RPBE//rev-vdW-DF2 predicts that bromine adatom on bromine-precovered molybdenum (321) (7.2 × 10¹⁴ preadsorbed atoms/cm²) (lateral cell area: 1.11 nm²) (remark: the same calculation in rev-vdW-DF2 missed its lab check on clean surfaces) has an adsorption energy ΔE_ads (exothermic negative) of -2.51 eV and an adsorption energy relative to that on the clean surface (positive = destabilized) of 1.29 eV.

RPBE-D3//r2SCAN+rVV10 gives Hf(OiPr)4 adsorbed on Si0.5Ge0.5(100)-(2×1), with one H on each dimer atom (associative (non-dissociative) adsorption at 0.41 nm⁻²) (remark: not checked against measurements; one random arrangement of the alloy; counts from the monomer, though the vapour can be largely dimers; at best metastable, as a reacted form is lower in r2SCAN+rVV10) an adsorbate binding energy Eb (more negative = stronger binding) of -0.79 eV.